NaLiV4O8 (P-1) by PBE+U → mean atomic volume 11.4 Å^3/atom
Ba3ZrNb2O9 (P4/mmm) by SevenNet-l3i5 (machine-learned potential) → mean atomic volume 14.7 Å^3/atom